{"formula": "tetragonal Rb2CdI2Cl2", "sg": "I4/mmm", "xc": "DFT (PBE)", "remark": "doubtful: the cell and its end members may not have kept one structure", "energy of mixing from Rb2CdCl4 and Rb2CdI4 in the I4/mmm structure [meV/atom]": -32.76}
{"formula": "orthorhombic Rb2CdICl3", "sg": "Immm", "xc": "PET-MAD-S 1.6 (machine-learned potential)", "remark": "doubtful: the cell and its end members may not have kept one structure", "energy of mixing from Rb2CdCl4 and Rb2CdI4 in the I4/mmm structure [meV/atom]": 56.88}